DFT results

Ni2Sn3 in P63/mmc
functional: GGA-PBEsol
B0: 109 GPa

TaW3N4 in P-6m2
functional: PET-OMat-S (machine-learned potential)
B0: 349 GPa

Mg2Co4As3P in Amm2
functional: r2SCAN meta-GGA
remark: doubtful
B0: 123 GPa

Fe8Pt in I4/mmm
functional: PET-OMat-S (machine-learned potential)
B0: 155 GPa

YNi4ZnSn2 in R-3m
functional: GGA-PBEsol
B0: 120 GPa

Au4Cu2Li3 in C2/m
functional: GGA-PBEsol
B0: 101 GPa

KRb3Al4As4O2 in P1
functional: SevenNet-0+D3(BJ) (machine-learned potential)
B0: 24 GPa

Co3Cu in P4/mmm
functional: GGA-PBEsol
B0: 215 GPa

RhCo4 in I4/mmm
functional: GGA-PBEsol
B0: 239 GPa

CdGaSbTe in R3m
functional: GGA-PBEsol
B0: 46 GPa

Sc2Ti2Sn2O in I4/mmm
functional: MACE-MPA-0 (machine-learned potential)
B0: 94 GPa

TaMoN2 in P-3m1
functional: MACE-MPA-0 (machine-learned potential)
B0: 378 GPa